Calculations on La3Pd6Zn2Al (P-3m1) with HSE06 yield a calculated bandgap energy of 0.0 eV.
Calculations on TaCo4Al3 (I4/mmm) with PET-OMat-S (machine-learned potential) yield a volume of 12 Å^3/atom.
With BLYP, we obtain for the (110) Y2PdGe surface (P2_1/m) (10.0 Å thick) a calculated bandgap energy of 0.0 eV.
With r²SCAN, we obtain for the (110) Cu2SnS2Se surface (Cmc2_1) (5.8 Å thick) a CBM depth below vacuum of 4.4 eV.
Calculations on the (001) VPtB surface (Cmcm) (4.4 Å thick) with HSE06 yield a DOS within ~0.2 eV of E_F of 0.530 states/eV per atom.
Calculations on the (010) BaTeSe surface (Imm2) (11.0 Å thick) with r²SCAN yield a work function of 3.9 eV.
With optB88-vdW, we obtain for LaIr4Ge6 (I-42m) (remark: doubtful: it includes the strain energy of another functional's geometry) a formation energy from the elements of -0.4 eV/atom.
With GGA-PBEsol, we obtain for a gold dopant on a lithium site in LiIrSn4 (Fmmm) (1 out of 4) a DOS within ~0.4 eV of E_F of 0.270 states/eV per atom.
With GW (G0W0 from PBEsol), we obtain for ordered ZrS1.75Se0.25 (Cm) a calculated bandgap energy of 1.7 eV.
Calculations on a sulfur dopant on a selenium site (site 1 of 2) in Sc8As3PSe4 (R-3m) (1 out of 8) with r2SCAN+SOC yield a DOS within ~0.4 eV of E_F of 0.407 states/eV per atom.
With SG4, we obtain for Ni2PtAuBi6 (Pm) a DOS within ~0.4 eV of E_F of 0.462 states/eV per atom and a NiAuBi3–NiPtBi3 mixing energy (P21/m endmembers as reference) of -2.778 meV per atom.
With GGA-PBEsol, we obtain for the (10-10) Ca2Pd surface (P-62m) (6.8 Å thick) a CBM depth below vacuum of 2.7 eV.
Calculations on Nb4InC2Se (P-6m2) with GGA-PBEsol yield a DOS within ~0.2 eV of E_F of 0.384 states/eV per atom, a Hill-averaged shear modulus G_H of 104.8 GPa, an E_Hill of 263.8 GPa, a single-crystal elastic constant C11 of 308.6 GPa, a single-crystal elastic constant C12 of 82.76 GPa and a single-crystal elastic constant C13 of 142.1 GPa.
Calculations on the neutral chlorine vacancy in RbScF2Cl2 (P4/mmm) (supercell of 24 atoms) with evGW@r2SCAN yield a calculated largest energy gap near the Fermi level of 5.103 eV and a calculated E_LUMO − E_HOMO of 3.600 eV.
Calculations on the (010) surface of BaSi (barium monosilicide) (Pnma) (4.1 Å thick) with GGA-PBEsol yield a DOS within ~0.2 eV of E_F of 0.985 states/eV per atom.
Calculations on a germanium dopant on a cobalt site in a sheet of CoAlCl6 (1 out of 4) with r²SCAN yield a work function of 7.1 eV.
With PET-OMat-S (machine-learned potential), we obtain for a neutral zirconium antisite on the titanium site (site 3 of 3) in ordered Zr0.5Ti0.5N (P4mm) (vs. pure elements, 48 atoms/cell) a ΔE_f of -0.2 eV.
Calculations on a two-dimensional (2D) nanosheet of VOF3 (vanadium oxytrifluoride) (Cmc2_1) (2 ML) with mBEEF yield a CBM depth below vacuum of 6.7 eV.
With GGA-PBEsol, we obtain for a chromium dopant on a bismuth site in rhombohedral Ba2BiTaO6 (1 out of 4) a substitution energy of -1.2 eV.
With optPBE-vdW, we obtain for a phosphorus dopant on a silicon site (site 4 of 4) in WSi4C5 (R3m) (1 out of 16) (remark: doubtful: it includes the strain energy of another functional's geometry) a substitution energy of 0.7 eV.
With HSE06, we obtain for SrYPb6 (Fm-3m) a DOS within ~0.4 eV of E_F of 0.453 states/eV per atom.
With r²SCAN, we obtain for a neutral H interstitial in CaNi4Al8 (C2/m) (26-atom cell) a largest host-atom relaxation distance of 0.066 angstrom.
Calculations on the (110) surface of LiTiFePt (F-43m) (6.2 Å film) with GGA-PBEsol yield a work function of 3.9 eV.
Calculations on Ga3Fe5N (I4mm) with GGA-PBEsol yield a formation energy from the elements of -0.2 eV/atom.